Relaxed structures from a DFT study of the reaction Zn (adatom) + Ga (top layer) → Zn (top layer) + Ga (adatom) (incorporation of an adatom) on clean GaSb(110)

They can include metastable forms and reference structures, such as a clean host or a free molecule. Learned potentials proposed many of the starting structures, and made any amorphous part.

A slab (Ga30H12Sb30Zn), relaxed in r2SCAN+rVV10 with the first 24 atoms held:
73
Lattice="12.9505 0 0 0 12.2098 0 0 0 25" pbc="T T F"
H 2.158 3.586 6
H 6.475 3.586 6
H 10.792 3.586 6
H 2.158 9.691 6
H 6.475 9.691 6
H 10.792 9.691 6
H 0 0.906 6.123
H 4.317 0.906 6.123
H 8.634 0.906 6.123
H 0 7.011 6.123
H 4.317 7.011 6.123
H 8.634 7.011 6.123
Ga 0 0 7.404
Ga 4.317 0 7.404
Ga 8.634 0 7.404
Sb 2.158 4.579 7.404
Sb 6.475 4.579 7.404
Sb 10.792 4.579 7.404
Ga 0 6.105 7.404
Ga 4.317 6.105 7.404
Ga 8.634 6.105 7.404
Sb 2.158 10.684 7.404
Sb 6.475 10.684 7.404
Sb 10.792 10.684 7.404
Ga 2.155 2.971 9.516
Ga 6.478 2.971 9.516
Ga 10.792 2.981 9.526
Ga 2.146 9.072 9.518
Ga 6.488 9.072 9.518
Ga 10.792 9.085 9.526
Sb 4.317 1.448 9.557
Sb 8.64 1.443 9.583
Sb 12.944 1.443 9.583
Sb 8.642 7.549 9.579
Sb 12.942 7.549 9.578
Sb 4.317 7.564 9.567
Ga 4.316 12.051 11.621
Sb 2.16 4.501 11.69
Sb 6.473 4.501 11.69
Sb 10.792 4.493 11.721
Ga 0.003 6.028 11.724
Ga 4.317 6.043 11.705
Ga 8.629 6.029 11.724
Sb 2.137 10.564 11.712
Sb 6.495 10.563 11.712
Sb 10.792 10.55 11.743
Ga 8.642 12.107 11.713
Ga 12.941 12.108 11.713
Sb 4.316 1.356 13.737
Ga 2.215 2.948 13.841
Ga 6.419 2.948 13.842
Sb 4.317 7.658 13.827
Sb 0.013 1.454 13.858
Sb 8.62 1.454 13.858
Ga 10.792 2.97 13.907
Sb 0.043 7.55 13.906
Sb 8.59 7.55 13.906
Ga 10.792 9.055 13.984
Ga 2.156 9.202 14.021
Ga 6.477 9.201 14.02
Ga 4.316 5.653 15.462
Ga 8.652 5.498 15.554
Ga 12.929 5.498 15.554
Ga 0.012 11.677 15.57
Ga 8.621 11.677 15.57
Ga 4.317 12.093 15.943
Sb 2.255 4.241 16.216
Sb 6.377 4.24 16.216
Sb 10.791 4.174 16.312
Sb 10.792 10.388 16.295
Sb 2.208 10.497 16.348
Sb 6.425 10.496 16.347
Zn 4.317 2.157 16.922

A slab (Ga30H12Sb30Zn), relaxed in r2SCAN+rVV10 with the first 24 atoms held:
73
Lattice="12.9505 0 0 0 12.2098 0 0 0 25" pbc="T T F"
H 2.158 3.586 6
H 6.475 3.586 6
H 10.792 3.586 6
H 2.158 9.691 6
H 6.475 9.691 6
H 10.792 9.691 6
H 0 0.906 6.123
H 4.317 0.906 6.123
H 8.634 0.906 6.123
H 0 7.011 6.123
H 4.317 7.011 6.123
H 8.634 7.011 6.123
Ga 0 0 7.404
Ga 4.317 0 7.404
Ga 8.634 0 7.404
Sb 2.158 4.579 7.404
Sb 6.475 4.579 7.404
Sb 10.792 4.579 7.404
Ga 0 6.105 7.404
Ga 4.317 6.105 7.404
Ga 8.634 6.105 7.404
Sb 2.158 10.684 7.404
Sb 6.475 10.684 7.404
Sb 10.792 10.684 7.404
Ga 2.148 2.97 9.522
Ga 6.484 2.969 9.518
Ga 10.793 2.979 9.524
Ga 2.156 9.076 9.518
Ga 6.476 9.073 9.51
Ga 10.796 9.082 9.524
Sb 8.641 1.446 9.576
Sb 12.945 1.445 9.578
Sb 4.315 1.457 9.568
Sb 8.639 7.549 9.583
Sb 12.947 7.546 9.582
Sb 4.316 7.552 9.561
Ga 4.314 5.962 11.641
Sb 2.143 4.462 11.718
Sb 6.487 4.457 11.713
Sb 10.787 4.454 11.735
Ga 8.635 6.004 11.714
Ga 12.943 6.002 11.712
Sb 2.161 10.594 11.701
Sb 6.473 10.612 11.677
Sb 10.805 10.593 11.718
Ga 0.013 12.138 11.726
Ga 4.308 12.144 11.706
Ga 8.643 12.12 11.709
Sb 4.306 1.528 13.841
Sb 4.306 7.469 13.769
Ga 6.419 9.053 13.816
Sb 8.6 1.438 13.88
Sb 0.038 1.471 13.894
Sb 0.014 7.557 13.857
Sb 8.621 7.558 13.865
Ga 2.203 9.066 13.879
Ga 10.793 9.074 13.909
Ga 10.79 2.962 13.969
Ga 2.166 3.105 14.031
Ga 6.477 3.061 13.998
Ga 8.698 11.616 15.541
Ga 12.941 11.635 15.53
Ga 4.218 11.729 15.48
Ga 0.038 5.578 15.576
Ga 8.64 5.555 15.562
Ga 4.369 5.959 15.955
Sb 6.381 10.409 16.167
Sb 6.461 4.332 16.321
Sb 10.815 4.28 16.288
Sb 2.171 10.326 16.261
Sb 10.813 10.296 16.307
Sb 2.235 4.401 16.369
Zn 4.999 8.116 16.948

A slab (Ga30H12Sb30Zn), relaxed in r2SCAN+rVV10 with the first 24 atoms held:
73
Lattice="12.9505 0 0 0 12.2098 0 0 0 25" pbc="T T F"
H 2.158 3.586 6
H 6.475 3.586 6
H 10.792 3.586 6
H 2.158 9.691 6
H 6.475 9.691 6
H 10.792 9.691 6
H 0 0.906 6.123
H 4.317 0.906 6.123
H 8.634 0.906 6.123
H 0 7.011 6.123
H 4.317 7.011 6.123
H 8.634 7.011 6.123
Ga 0 0 7.404
Ga 4.317 0 7.404
Ga 8.634 0 7.404
Sb 2.158 4.579 7.404
Sb 6.475 4.579 7.404
Sb 10.792 4.579 7.404
Ga 0 6.105 7.404
Ga 4.317 6.105 7.404
Ga 8.634 6.105 7.404
Sb 2.158 10.684 7.404
Sb 6.475 10.684 7.404
Sb 10.792 10.684 7.404
Ga 2.156 2.971 9.521
Ga 6.479 2.973 9.522
Ga 10.792 2.983 9.525
Ga 2.151 9.066 9.511
Ga 6.483 9.065 9.511
Ga 10.793 9.079 9.521
Sb 4.318 1.443 9.567
Sb 8.644 1.445 9.576
Sb 12.941 1.445 9.579
Sb 8.642 7.547 9.581
Sb 12.944 7.547 9.581
Sb 4.317 7.558 9.565
Ga 4.317 12.014 11.619
Sb 2.175 4.518 11.683
Sb 6.461 4.519 11.681
Sb 10.795 4.491 11.722
Ga 0.008 6.024 11.728
Ga 8.63 6.021 11.726
Ga 4.317 6.091 11.735
Sb 2.12 10.556 11.708
Sb 6.516 10.557 11.707
Ga 8.657 12.1 11.695
Ga 12.928 12.099 11.698
Sb 10.792 10.52 11.754
Sb 4.319 1.424 13.696
Sb 0.024 1.455 13.829
Sb 8.613 1.455 13.826
Ga 2.19 3.002 13.858
Ga 6.447 3.002 13.856
Ga 10.794 2.955 13.902
Sb 0.057 7.501 13.94
Sb 8.578 7.499 13.939
Sb 4.317 7.635 13.879
Ga 10.792 9.002 14.001
Ga 2.175 9.159 13.988
Ga 6.458 9.16 13.987
Zn 4.325 5.685 15.497
Ga 8.64 11.685 15.533
Ga 12.948 11.686 15.535
Ga 8.665 5.416 15.585
Ga 12.923 5.418 15.584
Ga 4.318 11.933 15.724
Sb 6.345 4.245 16.218
Sb 2.294 4.253 16.216
Sb 10.794 4.097 16.339
Sb 10.793 10.387 16.287
Sb 2.181 10.483 16.318
Sb 6.457 10.484 16.317
Ga 4.314 2.167 16.808

A slab (Ga30H12Sb30Zn), relaxed in r2SCAN+rVV10 with the first 24 atoms held:
73
Lattice="12.9505 0 0 0 12.2098 0 0 0 25" pbc="T T F"
H 2.158 3.586 6
H 6.475 3.586 6
H 10.792 3.586 6
H 2.158 9.691 6
H 6.475 9.691 6
H 10.792 9.691 6
H 0 0.906 6.123
H 4.317 0.906 6.123
H 8.634 0.906 6.123
H 0 7.011 6.123
H 4.317 7.011 6.123
H 8.634 7.011 6.123
Ga 0 0 7.404
Ga 4.317 0 7.404
Ga 8.634 0 7.404
Sb 2.158 4.579 7.404
Sb 6.475 4.579 7.404
Sb 10.792 4.579 7.404
Ga 0 6.105 7.404
Ga 4.317 6.105 7.404
Ga 8.634 6.105 7.404
Sb 2.158 10.684 7.404
Sb 6.475 10.684 7.404
Sb 10.792 10.684 7.404
Ga 2.161 2.972 9.517
Ga 6.48 2.985 9.531
Ga 10.785 2.98 9.522
Ga 2.165 9.062 9.502
Ga 6.471 9.069 9.515
Ga 10.791 9.066 9.511
Sb 8.633 1.441 9.58
Sb 4.326 1.454 9.566
Sb 12.944 1.457 9.563
Sb 0.003 7.547 9.582
Sb 4.319 7.538 9.592
Sb 8.632 7.552 9.569
Sb 2.154 10.63 11.641
Sb 2.168 4.465 11.711
Sb 6.478 4.491 11.725
Sb 10.785 4.492 11.712
Ga 0.016 5.996 11.711
Ga 4.309 6.021 11.749
Ga 8.63 6.029 11.705
Sb 10.791 10.544 11.714
Sb 6.476 10.555 11.715
Ga 4.345 12.119 11.685
Ga 8.637 12.087 11.699
Ga 12.915 12.112 11.672
Sb 8.628 1.441 13.826
Sb 4.35 1.492 13.8
Sb 12.933 1.467 13.792
Ga 2.155 2.969 13.917
Ga 10.772 2.991 13.918
Sb 4.295 7.546 13.932
Sb 0.04 7.557 13.882
Sb 8.626 7.551 13.874
Ga 2.194 9.196 13.851
Ga 6.507 3.029 13.963
Ga 6.458 9.098 13.965
Ga 10.794 9.087 13.967
Ga 12.934 5.447 15.515
Ga 8.591 5.527 15.541
Ga 4.379 11.726 15.487
Ga 8.646 11.675 15.53
Ga 12.914 11.712 15.492
Zn 4.347 5.46 15.565
Sb 2.175 10.5 16.226
Sb 2.152 4.154 16.274
Sb 6.485 4.223 16.319
Sb 10.755 4.242 16.277
Ga 2.212 7.294 16.273
Sb 6.484 10.4 16.301
Sb 10.803 10.386 16.303

A slab (Ga30H12Sb30Zn), relaxed in r2SCAN+rVV10 with the first 24 atoms held:
73
Lattice="12.9505 0 0 0 12.2098 0 0 0 25" pbc="T T F"
H 2.158 3.586 6
H 6.475 3.586 6
H 10.792 3.586 6
H 2.158 9.691 6
H 6.475 9.691 6
H 10.792 9.691 6
H 0 0.906 6.123
H 4.317 0.906 6.123
H 8.634 0.906 6.123
H 0 7.011 6.123
H 4.317 7.011 6.123
H 8.634 7.011 6.123
Ga 0 0 7.404
Ga 4.317 0 7.404
Ga 8.634 0 7.404
Sb 2.158 4.579 7.404
Sb 6.475 4.579 7.404
Sb 10.792 4.579 7.404
Ga 0 6.105 7.404
Ga 4.317 6.105 7.404
Ga 8.634 6.105 7.404
Sb 2.158 10.684 7.404
Sb 6.475 10.684 7.404
Sb 10.792 10.684 7.404
Ga 2.172 2.974 9.524
Ga 6.473 2.992 9.535
Ga 10.78 2.968 9.516
Ga 2.172 9.068 9.509
Ga 6.468 9.083 9.522
Ga 10.786 9.061 9.505
Sb 0.001 1.464 9.56
Sb 4.327 1.451 9.575
Sb 8.622 1.452 9.572
Sb 0.004 7.547 9.571
Sb 4.326 7.537 9.59
Sb 8.621 7.544 9.583
Ga 0.009 5.909 11.627
Sb 2.208 4.459 11.727
Sb 10.757 4.458 11.716
Ga 8.607 6.002 11.717
Sb 2.16 10.617 11.666
Sb 6.475 10.594 11.716
Sb 10.79 10.601 11.666
Ga 4.321 12.139 11.719
Ga 8.634 12.125 11.702
Ga 12.945 12.14 11.684
Sb 6.462 4.442 11.762
Ga 4.335 6.044 11.759
Sb 0.014 7.524 13.722
Sb 0.009 1.556 13.786
Ga 2.188 9.058 13.802
Ga 10.8 9.055 13.818
Sb 8.657 1.425 13.882
Sb 4.285 1.453 13.902
Sb 8.62 7.543 13.87
Ga 6.434 9.052 13.887
Ga 6.485 2.982 14.042
Ga 2.163 3.1 14.043
Ga 10.777 3.052 13.996
Sb 4.309 7.498 13.953
Ga 12.945 11.781 15.426
Ga 4.394 11.612 15.541
Ga 8.582 11.596 15.536
Zn 4.334 5.522 15.644
Ga 8.591 5.536 15.572
Ga 0.025 5.704 15.673
Sb 2.07 10.391 16.165
Sb 10.892 10.364 16.183
Sb 10.804 4.362 16.322
Sb 6.483 10.242 16.316
Sb 6.483 4.243 16.352
Sb 2.136 4.335 16.376
Ga 0.076 8.231 16.768

A slab (Ga30H12Sb30Zn), relaxed in r2SCAN+rVV10 with the first 24 atoms held:
73
Lattice="12.9505 0 0 0 12.2098 0 0 0 25" pbc="T T F"
H 2.158 3.586 6
H 6.475 3.586 6
H 10.792 3.586 6
H 2.158 9.691 6
H 6.475 9.691 6
H 10.792 9.691 6
H 0 0.906 6.123
H 4.317 0.906 6.123
H 8.634 0.906 6.123
H 0 7.011 6.123
H 4.317 7.011 6.123
H 8.634 7.011 6.123
Ga 0 0 7.404
Ga 4.317 0 7.404
Ga 8.634 0 7.404
Sb 2.158 4.579 7.404
Sb 6.475 4.579 7.404
Sb 10.792 4.579 7.404
Ga 0 6.105 7.404
Ga 4.317 6.105 7.404
Ga 8.634 6.105 7.404
Sb 2.158 10.684 7.404
Sb 6.475 10.684 7.404
Sb 10.792 10.684 7.404
Ga 2.16 2.992 9.538
Ga 6.469 2.971 9.518
Ga 10.799 2.967 9.513
Ga 2.163 9.086 9.523
Ga 6.455 9.069 9.513
Ga 10.806 9.063 9.51
Sb 0.012 1.444 9.58
Sb 4.306 1.444 9.582
Sb 8.634 1.444 9.566
Sb 0.014 7.549 9.579
Sb 4.304 7.545 9.581
Sb 8.63 7.567 9.562
Ga 8.635 12.004 11.607
Sb 2.171 4.499 11.738
Sb 6.463 4.529 11.671
Sb 10.797 4.52 11.669
Ga 0.013 6.033 11.73
Ga 8.632 6.049 11.701
Sb 10.827 10.541 11.713
Sb 6.437 10.557 11.711
Ga 0.013 12.094 11.697
Ga 4.294 12.108 11.712
Ga 4.313 6.073 11.76
Sb 2.157 10.531 11.752
Sb 8.63 1.408 13.677
Sb 4.315 1.474 13.843
Sb 12.944 1.452 13.824
Ga 6.506 2.983 13.814
Ga 10.762 2.964 13.807
Sb 8.621 7.671 13.818
Ga 2.141 2.999 13.949
Sb 12.928 7.507 13.944
Sb 4.37 7.486 13.991
Ga 2.196 9.016 13.991
Ga 6.427 9.175 14.001
Ga 10.814 9.162 14.015
Ga 8.64 5.659 15.435
Ga 0.005 11.692 15.542
Ga 4.317 11.699 15.545
Ga 0.093 5.431 15.595
Zn 4.171 5.469 15.627
Ga 8.646 12.003 15.783
Sb 10.684 4.25 16.179
Sb 6.585 4.261 16.177
Sb 2.161 10.399 16.283
Sb 6.511 10.509 16.321
Sb 10.765 10.499 16.329
Sb 2.147 4.066 16.393
Ga 8.484 2.222 16.748

A slab (Ga30H12Sb30Zn), relaxed in r2SCAN+rVV10 with the first 24 atoms held:
73
Lattice="12.9505 0 0 0 12.2098 0 0 0 25" pbc="T T F"
H 2.158 3.586 6
H 6.475 3.586 6
H 10.792 3.586 6
H 2.158 9.691 6
H 6.475 9.691 6
H 10.792 9.691 6
H 0 0.906 6.123
H 4.317 0.906 6.123
H 8.634 0.906 6.123
H 0 7.011 6.123
H 4.317 7.011 6.123
H 8.634 7.011 6.123
Ga 0 0 7.404
Ga 4.317 0 7.404
Ga 8.634 0 7.404
Sb 2.158 4.579 7.404
Sb 6.475 4.579 7.404
Sb 10.792 4.579 7.404
Ga 0 6.105 7.404
Ga 4.317 6.105 7.404
Ga 8.634 6.105 7.404
Sb 2.158 10.684 7.404
Sb 6.475 10.684 7.404
Sb 10.792 10.684 7.404
Ga 2.158 2.971 9.519
Ga 6.475 2.971 9.518
Ga 10.792 2.973 9.521
Ga 2.157 9.078 9.517
Ga 6.476 9.078 9.517
Ga 10.792 9.075 9.519
Sb 4.317 1.444 9.576
Sb 8.636 1.446 9.576
Sb 12.948 1.446 9.576
Sb 0 7.549 9.579
Sb 8.633 7.549 9.579
Sb 4.317 7.559 9.562
Sb 2.173 4.492 11.697
Sb 6.46 4.492 11.697
Sb 10.792 4.479 11.715
Ga 0.004 6.006 11.71
Ga 8.63 6.006 11.71
Ga 4.317 6.053 11.703
Sb 2.15 10.58 11.708
Sb 6.484 10.58 11.708
Sb 10.792 10.568 11.717
Ga 4.317 12.103 11.699
Ga 8.639 12.113 11.702
Ga 12.945 12.113 11.702
Sb 4.317 1.446 13.846
Sb 0.007 1.463 13.847
Sb 8.627 1.463 13.847
Ga 2.173 2.999 13.901
Ga 6.46 2.998 13.901
Ga 10.792 2.994 13.933
Sb 4.317 7.547 13.861
Sb 0.018 7.553 13.865
Sb 8.616 7.553 13.865
Ga 2.187 9.097 13.925
Ga 6.447 9.097 13.925
Ga 10.792 9.082 13.945
Zn 4.316 5.615 15.517
Ga 0.006 11.67 15.525
Ga 4.316 11.662 15.535
Ga 8.628 11.67 15.525
Ga 8.672 5.571 15.579
Ga 12.912 5.57 15.579
Sb 2.149 4.272 16.244
Sb 6.485 4.273 16.243
Sb 10.792 4.229 16.32
Sb 2.157 10.372 16.28
Sb 6.476 10.373 16.28
Sb 10.792 10.385 16.279
Ga 4.319 4.482 18.171

A slab (Ga30H12Sb30Zn), relaxed in r2SCAN+rVV10 with the first 24 atoms held:
73
Lattice="12.9505 0 0 0 12.2098 0 0 0 25" pbc="T T F"
H 2.158 3.586 6
H 6.475 3.586 6
H 10.792 3.586 6
H 2.158 9.691 6
H 6.475 9.691 6
H 10.792 9.691 6
H 0 0.906 6.123
H 4.317 0.906 6.123
H 8.634 0.906 6.123
H 0 7.011 6.123
H 4.317 7.011 6.123
H 8.634 7.011 6.123
Ga 0 0 7.404
Ga 4.317 0 7.404
Ga 8.634 0 7.404
Sb 2.158 4.579 7.404
Sb 6.475 4.579 7.404
Sb 10.792 4.579 7.404
Ga 0 6.105 7.404
Ga 4.317 6.105 7.404
Ga 8.634 6.105 7.404
Sb 2.158 10.684 7.404
Sb 6.475 10.684 7.404
Sb 10.792 10.684 7.404
Ga 2.151 2.974 9.523
Ga 6.483 2.974 9.523
Ga 10.792 2.983 9.523
Ga 2.158 9.069 9.511
Ga 6.476 9.069 9.511
Ga 10.792 9.076 9.518
Sb 4.317 1.461 9.565
Sb 8.641 1.452 9.572
Sb 12.943 1.452 9.572
Sb 4.317 7.541 9.581
Sb 8.638 7.544 9.582
Sb 12.946 7.544 9.582
Sb 10.792 4.446 11.741
Sb 2.138 4.455 11.728
Sb 6.496 4.455 11.728
Ga 4.317 5.948 11.677
Ga 8.642 6.001 11.714
Ga 12.942 6.001 11.714
Sb 2.156 10.614 11.67
Sb 6.478 10.614 11.67
Sb 10.792 10.583 11.709
Ga 4.317 12.148 11.701
Ga 8.642 12.127 11.702
Ga 12.942 12.127 11.702
Sb 4.317 1.539 13.828
Sb 4.317 7.514 13.804
Ga 2.19 9.075 13.824
Ga 6.443 9.075 13.823
Sb 0.029 1.431 13.879
Sb 8.605 1.431 13.879
Sb 0.014 7.548 13.862
Sb 8.62 7.548 13.862
Ga 10.792 9.063 13.902
Ga 10.792 2.952 13.983
Ga 2.143 3.065 14.025
Ga 6.49 3.065 14.025
Ga 8.677 11.605 15.533
Ga 12.907 11.605 15.533
Ga 4.316 11.738 15.459
Ga 0.015 5.542 15.558
Ga 8.618 5.542 15.558
Zn 4.317 5.612 15.642
Sb 2.223 10.359 16.2
Sb 6.41 10.359 16.2
Sb 10.792 4.282 16.292
Sb 10.792 10.268 16.31
Sb 2.164 4.324 16.355
Sb 6.469 4.324 16.355
Ga 4.319 8.075 16.831
